1. Sc2GeS (P63/mmc, no. 194): HSE06 bulk elastic modulus 84 GPa
2. Ca3AsF3 (P21/m): r²SCAN+D3(BJ)-ATM (remark: doubtful) average high-frequency dielectric constant 3.926, long-wavelength refractive index n∞ averaged over polarisation directions 1.981
3. Al2WO6 (P-31m): r2SCAN static dielectric constant 24.3
4. rhombohedral molybdenum diboride, at 5 GPa: r2SCAN ΔV/V0 -1.553 %